Calculated properties

ωB97X-D3(BJ) predicts that gaseous SCl3⁺ (singlet, cation of: sulfur trichloride) has a harmonic normal-mode frequency no. 1 of 6 counted from the lowest of 212 cm⁻¹, a harmonic normal-mode frequency no. 2 of 6 counted from the lowest of 212 cm⁻¹, a harmonic normal-mode frequency no. 3 of 6 counted from the lowest of 289 cm⁻¹, a harmonic normal-mode frequency no. 4 of 6 counted from the lowest of 559 cm⁻¹, a harmonic normal-mode frequency no. 5 of 6 counted from the lowest of 591 cm⁻¹ and a harmonic normal-mode frequency no. 6 of 6 counted from the lowest of 592 cm⁻¹.

DFT-r2SCAN gives the P42/nmc tetragonal modification of HfO2 (εxx = εyy = -3% referred to the polar phase's (011) plane, this phase's own lowest-energy orientation) (remark: not checked against measurements; the tetragonal cell is distorted, and is tetragonal only on average) a smallest pseudocubic lattice constant of 5.089 angstrom, a second-longest pseudocubic lattice parameter of 5.129 angstrom and a pseudocubic long-axis length of 5.384 angstrom.

DFT-r2SCAN gives ZrO2 in the tetragonal P42/nmc phase with 6.25% yttrium and 6.25% niobium substitution on the cation sublattice (in-plane lattice fixed to the polar phase's (001) plane at -2% biaxial strain, most stable orientation of this phase, one Zr28Y2Nb2O64 special quasirandom structure) (remark: not checked against measurements) an average ion-clamped dielectric constant ε∞ of 5.07.

r2SCAN+rVV10 predicts that the etch step *TiBr + *Br → TiBr2(g) (the Ti is an adatom, and takes Br from the terrace) on Ti(0001) with a terrace Br density of 3.4 per nm² (surface unit cell of 1.19 nm²) (remark: not checked against measurements; r2SCAN+rVV10's magnetism here may be an artefact; the open-shell product is less sure) has a reaction energy to the separated products of 4.74 eV and a reaction energy of the product desorption step of 4.73 eV.

LAK + Boltzmann transport gives pristine, atomically flat Ir(111) surface of fcc Ir (p(1×1) cell) (remark: the same calculation in r2SCAN missed its lab check) a complement of the specularity parameter, 1 - p (0 for specular scattering) of 0.480, a resistivity size-effect coefficient per surface, Δρ × t, thick-film limit of 2.84 μΩ cm nm, a complement of the specularity parameter, 1 - p, before structural relaxation (0 for specular scattering) of 0.480 and a thickness-normalized surface resistivity contribution, Δρ·t per surface, thick film, hypothetical perfectly diffuse surface of 5.92 μΩ cm nm.

rev-vdW-DF2 gives the reaction Al(iPr-amd)I2* → Al(iPr-amd)I* + I* on Al-terminated θ-CuAl2(001) (iPr-amd: N,N'-diisopropylacetamidinate) (remark: this method missed its lab check) a transition-state energy relative to the adsorbed reactant of 0.11 eV and a transition-state energy referenced to the vapour-phase reactant of -1.28 eV.

r2SCAN-D4/SMD//B3LYP-D4 gives the aqueous cleavage of the In-N bond of [In(OH)3-NH2]⁻ (a cluster model of InN in an alkali) by HF with H3O⁺ (extra explicit H2O: 3, etchant: 1 mol/L, preassociated, pathway: metal binds incoming ligand first) (remark: this method missed its lab check; the change with temperature is unreliable; the metal has fewer neighbors than in many solids, so may react far more easily than its film; the metal may hold too few waters; ωB97M-V's barriers on metals are below measured ones) a lg(k/s⁻¹) per bond from Eyring theory at 80 °C and c(preassociated etchant) = 1 mol/L of 5.6.

r2SCAN+rVV10 gives the etch step *WF4 + *F → WF5(g) (the W is an adatom, and takes F from the terrace) on W(110) with 0.9 F per nm² on its terrace (1.13 nm² cell) (remark: not checked against measurements; a higher saddle may lie on the way) a kinetic barrier of 0.81 eV and a reverse barrier from an intermediate of 0.19 eV.

r2SCAN-D4//ωB97X-D3(BJ) predicts that the gas-phase electron-impact dissociative ionization SiF3(NCO) + e⁻ → NCO⁺ + SiF3 + 2e⁻ (remark: not checked against measurements) has an Eth (thermochemical, 0 K) of 17.01 eV.

DFT (LDA) gives CdTiO3 (ilmenite type) (no external stress) (remark: not checked against measurements; the ilmenite-type cell's phonons weren't tested) a ΔE vs. perovskite of -114.8 meV per formula unit.

one-shot HSE06 on r2SCAN+rVV10 orbitals and geometries gives a free-standing (112) film of 8 cation layers cut from tetragonal (P42/nmc) Hf0.5Zr0.5O2 (indexed on a 3.6 × 3.6 × 5.2 Å cell, Hf and Zr in alternate planes, with 4 H2O taken up on each face per 37 Å² cell) (remark: not checked against measurements; it may have no barrier to the lower form; sensitive to the arrangement of H; only metastable; the k-mesh can miss a band edge) a mean ionization potential (IP) of the top and bottom surfaces of 7.03 eV, a mean of the top- and bottom-surface EAs of 0.85 eV and a calculated bandgap energy (counting any surface states) of 6.18 eV.

r2SCAN-D4//ωB97X-D3(BJ) gives the gas-phase dissociative electron attachment e⁻ + Zn(acac)2 → Zn(acac)⁻ + acac (acac: acetylacetonato) (remark: not checked against measurements) an Eth (thermochemical, 0 K) of 2.95 eV.

DFT-r2SCAN predicts that an O vacancy with added 2 H near the interface of amorphous SiO2 on amorphous InGaZnO4 (model 2) (0.5 Å into the amorphous SiO2 from interface 2) (remark: one site in one model; shallow levels aren't counted; the passivant doesn't stay bonded at the defect; includes a wider rearrangement of the stack) has an equilibrium trap charge state with EF at Ev of a-InGaZnO4 of 4 e and a stable charge state at the CBM of amorphous InGaZnO4 of 2 e.

r2SCAN molecular dynamics predicts that the recoil ejection of MgF from the surface of fluorinated MgO(111), with 13.1 bridging F per nm² (kick along the outward normal to the group MgF as a whole with ligands that it shared with its neighbours, which has 3 Mg-O, 2 Mg-F and 2 F-Mg bonds to the surface and whose Mg lies 0.96 Å below the highest atom, 0.91 nm² cell at 0 K, one trajectory after a recoil of 14.01 eV) has a largest displacement of any substrate atom when the MgF fragment breaks free of the surface of 0.46 angstrom.

r2SCAN+rVV10 + SOC predicts that C at the S site of monolayer PdS2 in the pentagonal phase (free-standing) (remark: such values missed their lab check) has a (0/-) acceptor level above the valence band of 1.78 eV, a (0/-) acceptor level below the conduction band of -0.36 eV and an absolute (0/-1) transition level (vacuum level = 0) of -3.97 eV.

HSE06-D3(BJ)//r2SCAN+rVV10 predicts that the etch step (*O)2SiF2 + HF(g) + H2O(g) → (*O)SiF3 + *OH + H2O(g) (HF breaking the Si-O back bond, with H2O as the proton's relay; once the site has reacted with 1 HF) on α-cristobalite SiO2(101) at a surface fluorine density of 4.9 nm⁻² (surface unit cell of 1.63 nm²) (remark: not checked against measurements) has a total adsorption energy of both molecules before reaction, negative if bound of -0.80 eV, a ΔE_rxn (separated reactants → separated products) of -0.13 eV, a lowest reaction energy found among the sites, separated reactants to separated products of -0.41 eV and a reaction energy before product desorption, relative to the separated reactants of -0.58 eV.

ωB97M-V//ωB97X-D3(BJ) predicts that the gas-phase dissociative ionization e⁻ + Mo(C2Me2)(CO)4 → Mo(CO)4 + MeC≡CMe⁺ + 2 e⁻ (C2Me2: 2-butyne) (remark: not checked against measurements) has an Eth (thermochemical, 0 K) of 10.97 eV.

optB88-vdW//rev-vdW-DF2 predicts that the ring opening of adsorbed cyclo[CCHCHCHCH] to adsorbed CHCHCHCHC on the Si-terminated (011) surface of PtSi (lattice parameters b < a < c) (remark: the same calculation in rev-vdW-DF2 missed its lab check) has a transition-state energy relative to the adsorbed reactant of 2.06 eV.

optB88-vdW//r2SCAN+rVV10 gives the reaction C4H10O3P* + H2 → BuPO3H2 + H* at a full inhibitor layer of butylphosphonic acid (bound by BuPO3H2 + OH* → PC4H10O3* + H2O; 5.4 per nm²) on OH-terminated amorphous Al2O3 (7.2 OH nm⁻²) (1.11 nm² surface unit cell) (remark: r2SCAN+rVV10 missed its lab check on layers' densities and losses; one patch of a glass that a learned potential made; the reference surface relaxed to a lower form; the slab has a lower form) a reaction energy with the products still adsorbed, referenced to the separated reactants of 1.55 eV.

a collision-limit estimate on ωB97M(2)//PBE0-D3(BJ) predicts that the gas-phase reaction CoMe(CO)4 → Co(CO)4 + Me (remark: not checked against measurements; far from the other functionals) has an upper limit of log10 k∞ (k∞ in s⁻¹) at 200 °C of -6.4, an upper limit of log10 k∞ (k∞ in s⁻¹) at 300 °C of -2.0 and an upper limit of log10 k∞ (k∞ in s⁻¹) at 400 °C of 1.1.

PBEsol on HSE06 geometries gives interstitial H (charge +1; 2.3 Å into the amorphous SiO2 from the interface; nearest its centre are H at 0.0 Å, O at 1.0 Å and Si at 2.3 Å) in a stack of amorphous HfO2 film on amorphous SiO2 (remark: atoms' shifts narrowly missed their lab check; one small model of the interface; includes a wider rearrangement of the stack; atoms move off their sites) a defect-induced O 1s core-level binding-energy shift without final-state effects, for an individual atom 1.0 Å from the defect centre of 0.76 eV, a defect-induced Si 2p core-level binding-energy shift without final-state effects, for an individual atom 2.3 Å from the defect centre of 0.41 eV, a defect-induced O 1s core-level binding-energy shift without final-state effects, for an individual atom 2.3 Å from the defect centre of 0.30 eV, a defect-induced O 1s core-level binding-energy shift without final-state effects, for an individual atom 2.6 Å from the defect centre of 0.41 eV, a defect-induced O 1s core-level binding-energy shift without final-state effects, for an individual atom 2.7 Å from the defect centre of 0.55 eV and a defect-induced Hf 4f core-level binding-energy shift without final-state effects, for an individual atom 2.8 Å from the defect centre of 0.19 eV.

B2GP-PLYP-D3(BJ)//ωB97X-D3(BJ) gives the gas-phase dissociation Hf(NEt2)4 → Hf(NEt2)3 + NEt2 (remark: not checked against measurements) a bond dissociation energy at 0 K of 4.20 eV.

LDA on r2SCAN+rVV10 geometries gives a free-standing (100) film of 6 cation layers cut from polar orthorhombic (Pca21) Hf0.5Zr0.5O2 (polar axis c, Hf and Zr in alternate planes, 1×2 cell, bare, doped with 1 Sr for Hf and 1 O vacancy per 51 Å² cell, dopants in the outermost cation layer at the face with the lower vacuum level before doping) (remark: the same calculation in r2SCAN+rVV10 missed its lab check) a segregation energy from the film's middle (negative if favorable) of -2.054 eV per Sr.

DFT-r2SCAN gives a Ga atom (bonded to 4 O; 3.47 Å from the defect) at an O vacancy holding one H (charge +1; as H on metal; the missing O was bonded to 3 In; nearest metals In at 1.9 Å, In at 2.2 Å, In at 2.3 Å, Ga at 2.9 Å and Ga at 3.5 Å) in non-crystalline InGaZnO4 formed by cooling at 3 kelvin per picosecond (remark: not checked against measurements; a learned potential made the glass; without the cell's charged background, about 0.2 eV higher per unit of positive charge; with the core hole its sign may differ) an initial-state ΔBE(Ga 1s) vs. the Ga mean in the defect-free film of 0.01 eV and an initial-state chemical shift of the Ga 1s XPS binding energy from the same atom's defect-free value of 0.00 eV.

B3LYP-D4/C-PCM with no outer waters gives [MnO4]- (solvent: water) (singlet tetrahedral complex) a Mn–O(oxo) bond distance of 1.596 angstrom.

DFT-r2SCAN predicts that the Vac_Ga-F_O complex in beta-gallia (charge -2, on the Ga site with 4 O at 1.84 to 1.87 Å, the Ga site with 4 O at 1.84 to 1.87 Å, the Ga site with 4 O at 1.84 to 1.87 Å and the O site with 3 Ga at 1.84 to 1.94 Å, atom: Ga with 6 O at 1.92 to 2.04 Å, part of the defect) has a QTAIM atomic charge of Ga in the ground state of 2.00 e.

CCSD(T)//ωB97X-D3(BJ) predicts that the gas-phase conversion of MoCl5 to MoCl4I via protonolysis by HI with release of HCl (remark: the same calculation in ωB97M-V missed its lab check on activation energies; its basis overbinds saddles with such heavy atoms, so the barrier is probably too low) has a H(TS) − H(separated reactants) at 298 K on the doublet (S = 1/2) surface of 18.6 kJ mol⁻¹.

LAK on r2SCAN geometries gives an O atom (bonded to 2 In and 2 Zn; 2.76 Å from the defect) at an O vacancy holding one H (charge +1; as H on metal; the missing O was bonded to 2 In and 1 Ga; nearest metals Ga at 1.7 Å, In at 2.2 Å, In at 2.3 Å, Zn at 2.7 Å and Zn at 3.5 Å) in amorphous indium gallium zinc oxide with an atomic ratio of In:Ga:Zn = 4:2:3 (remark: such values missed their lab check; a learned potential made the glass) a ¹⁷O C_Q of 2.00 MHz.

scalar-relativistic PBE0 gives a pair of neutral Kr and Rh atoms in vacuum (lowest state found, head-on (180° c.m. scattering), c.m. energies) (remark: not checked against measurements) a r_min at 1 eV of 2.092 angstrom, a r_min at 3 eV of 1.901 angstrom, a r_min at 10 eV of 1.657 angstrom, a r_min at 30 eV of 1.408 angstrom, a r_min at 100 eV of 1.136 angstrom and a r_min at 300 eV of 0.902 angstrom.

r2SCAN ΔSCF on r2SCAN+rVV10 geometries gives a surface Co atom (bonded to H and 7 Si, and to C of the adsorbate; 0.4 Å below the adsorbate-free surface's top heavy atom) beside intact adsorbed MgCp2 on CoSi2(111) (bare, Si-Co-Si termination) (surface coverage 0.91 nm⁻²) (remark: its lab check passed, but had no case like this; partly dissociated, with a bond stretched by over 18%) a ΔBE(Co 2p3/2) vs. the substrate peak of -0.10 eV, an initial-state Co 2p3/2 chemical shift referenced to the substrate signal of 0.07 eV and a final-state contribution to the Co 2p3/2 core-level shift relative to the substrate peak of -0.17 eV.

DFT-r2SCAN predicts that an O atom (bonded to 1 In and 2 Ga; to 2 In and 2 Ga without the defect; 2.32 Å from the defect) at an O vacancy holding one H (charge -1; as H on metal; the missing O was bonded to 2 In and 1 Ga; nearest metals Ga at 1.8 Å, In at 2.2 Å, In at 2.2 Å, Ga at 3.4 Å and In at 3.5 Å) in amorphous In-Ga-Zn oxide (In:Ga:Zn = 2:3:1) (remark: such values missed their lab check; a learned potential made the glass; it may ionize in a larger cell; metals trap two of the electrons, and in HSE06 such forms are almost never as stable as charge +1; includes a lasting rearrangement of the glass) has a ¹⁷O C_Q of 3.43 MHz and a quadrupole asymmetry parameter η of 0.80.

ωB97X-D3(BJ) gives the product complex of the gas-phase ligand exchange TiF4 + AlI3 → TiF3I + AlFI2 (singlet) a length of the Ti–F bond that is cleaved in the reaction of 2.02 angstrom, a Ti-F Mayer bond order (bond broken by the reaction) of 0.39, a length of the Al–I bond that is cleaved in the reaction of 4.29 angstrom, an Al-I Mayer bond order (bond broken by the reaction) of 0.00, a d(Ti–I) for the bond formed by the reaction of 2.49 angstrom and a Mayer bond order for the titanium–iodine bond established in the course of the reaction of 1.36.